Computed values

a single Ni adatom at an A step (with a square microfacet) of Ni(111) / transition-state theory on RPBE (remark: the same calculation in r2SCAN+rVV10 missed its lab check on barriers) / rate constant k(25 °C) per path for hops along the step's lower edge: 490000 s⁻¹ / rate constant k(100 °C) per path for hops along the step's lower edge: 1.2e+07 s⁻¹ / rate constant k(250 °C) per path for hops along the step's lower edge: 4.8e+08 s⁻¹ / rate constant k(400 °C) per path for hops along the step's lower edge: 3.7e+09 s⁻¹
amorphous 3:1:1 indium-gallium-zinc oxide, O atom (neighbours In at 2.01 Å (which has 5 O), In at 2.06 Å (5 O), In at 2.08 Å (6 O); 2.86 Å from the defect) at an O vacancy holding one H (charge +1; as H on metal; the missing O was bonded to 3 In; nearest metals In at 2.0 Å, In at 2.1 Å, In at 2.2 Å, In at 3.2 Å and Ga at 3.6 Å) / HSE06 ΔSCF on r2SCAN geometries (remark: not checked against measurements; a learned potential made the glass; without the cell's charged background, about 0.2 eV higher per unit of positive charge) / oxygen 1s core-level binding energy minus its mean value in the film without defects: -0.36 eV
non-crystalline Ta<sub>2</sub>O<sub>5</sub>, reaction Ta-O + HF → Ta-F + H-O of one molecule with one Ta-O bond, single typical site: bond length 1.84 Å, Ta under attack with 6 O neighbors, departing O with 2 Ta neighbors and a bond angle of 145° / r2SCAN+rVV10 (remark: a learned potential made the glass) / zero-point contribution to the precursor-state energy (referenced to the gas-phase molecule and pristine glass): 0.08 eV
Hf(NMe2)4 adsorbed on hydroxylated anatase TiO2(001), with 4.7 terminal OH per nm², coverage 0.78 per nm², reacted: HfC8H25N4 (with H from the surface, on O and Ti) / ωB97M-V//r2SCAN+rVV10 (remark: not checked against measurements; the real surface's reconstruction is left out; other products may be lower) / reactive adsorption energy from the gas (negative if exothermic): -2.76 eV
the reaction SiH4* → SiH3* + H* on Si-terminated tetragonal MoSi2(112) precovered with 14.5 F per nm², 1.24 nm² cell / harmonic transition-state theory on rev-vdW-DF2 (remark: this method missed its lab check on clean surfaces' barriers; the surface itself rearranges; the layer rearranges into a higher form than its reference, and a lower one may exist; an adsorbed state may be short-lived; the layer has a lower arrangement that the search missed; the barrier may be too high, as the path starts above the reactants' lowest state; the saddle has no imaginary mode on a rigid slab; may include a further rebuilding of the surface) / log10 k<sub>b</sub> (s⁻¹ per site, unit coverages) at 300 °C: 2.9
Al-terminated NiAl(100) with an adlayer of H atoms, surface cell area 1.0 nm² / RPBE//rev-vdW-DF2 (remark: not checked against measurements) / adlayer formation energy per adsorbate at 14.1/nm², with gas-phase H<sub>2</sub> as the reference state: -0.11 eV / adlayer formation energy per adsorbate at 16.1/nm², with gas-phase H<sub>2</sub> as the reference state: -0.08 eV / adlayer formation energy per adsorbate at 20.1/nm², with gas-phase H<sub>2</sub> as the reference state: 0.01 eV / adlayer formation energy per adsorbate at 23.1/nm², with gas-phase H<sub>2</sub> as the reference state: 0.06 eV
VSi2 in P6222, (11-21) surface, outer planes as cut: VSi2/Si/VSi/VSi2 at depths of 0.0/1.4/1.5/1.8 Å / rev-vdW-DF2 (remark: not checked against measurements) / surface energy σ: 2.74 J/m²
bare Co(0001), C atom (in C3H7ClSi; bonded to 3 H and C) of reacted Si(nPr)Cl3 (split into C3H7ClSi (on Co) and 2 × Cl (on Co)), coverage 1.19 per nm² / PBEsol ΔSCF on r2SCAN+rVV10 geometries (remark: not checked against measurements; other products may be lower; the hole is probably overscreened in this small cell; a charge-transfer final state, so the main line may lie higher) / core-level C 1s binding-energy shift (relative to C bonded to 3 H and C in gaseous Si(nPr)Cl3, after adding the adsorbate-free surface's work function): -0.46 eV